{"compound": "Ag/a-Al2O3", "method": "r2SCAN", "remark": "a learned potential made the glass; this method failed a lab check: effective work function on HfO₂", "effective work function [eV]": 4.10}
{"compound": "AgSn/a-HfO2", "method": "r2SCAN", "remark": "a learned potential made the glass; this method failed a lab check: effective work function on HfO₂", "effective work function [eV]": 4.23}
{"compound": "Mg3Pt on amorphous HfO2", "method": "r2SCAN", "remark": "a learned potential made the glass; this method failed a lab check: effective work function on HfO₂", "effective work function [eV]": 3.31}
{"compound": "Ga3Ba/a-SiO2", "method": "r2SCAN", "remark": "a learned potential made the glass", "effective work function [eV]": 2.80, "work function of the parted electrode [eV]": 2.28, "unrelaxed work of separation [J/m²]": 1.29}